Calculated properties

At the r²SCAN level, orthorhombic VCrCuS$_{4}$ in #74 shows an energy of formation of -1.0 eV/atom. At the r2SCAN+D4 level, ullmannite-type IrSbS shows an energy of formation of -0.6 eV/atom. According to HSE, ScVO2(SeO3)2 in P21/c has an energy of formation of -1.9 eV/atom. According to r²SCAN, orthorhombic CuMg$_{2}$Gd in #63 has an energy of formation of -0.1 eV/atom. At the HSE level, monoclinic PdTbKO$_{3}$ in #12 shows an energy of formation of -2.1 eV/atom. At the GGA-PBEsol level, rhombohedral HgRh$_{4}$Y$_{3}$ in #166 shows an energy of formation of -0.7 eV/atom. According to r²SCAN, σ-RhNb$_{2}$ has an energy of formation of -0.4 eV/atom. According to r²SCAN, monoclinic Mg$_{2}$Na$_{2}$Si$_{5}$O$_{13}$ in #12 has an energy of formation of -2.9 eV/atom. According to r²SCAN, hexagonal CdHf$_{2}$C in #194 has an energy of formation of -0.6 eV/atom. According to r2SCAN+U, CuMgV2O7 in P2/c has an energy of formation of -2.2 eV/atom. According to r2SCAN+rVV10, Ag2BeGeS4 in I-42m has an energy of formation of -0.5 eV/atom. At the r2SCAN+D4 level, monoclinic (C$_{2}$H$_{10}$N$_{2}$)Br$_{2}$ in #12 shows an energy of formation of -0.4 eV/atom. According to r²SCAN, monoclinic FeBi$_{2}$O$_{6}$ in #15 has an energy of formation of -1.1 eV/atom. According to HSE, Sr3Ag2O6 in I4/mmm has an energy of formation of -1.4 eV/atom. According to r2SCAN+U, betaI-CoLi$_{2}$SiO$_{4}$ has an energy of formation of -2.4 eV/atom. At the r2SCAN+U level, monoclinic GaCuNa$_{2}$O$_{4}$ in #10 shows an energy of formation of -1.6 eV/atom.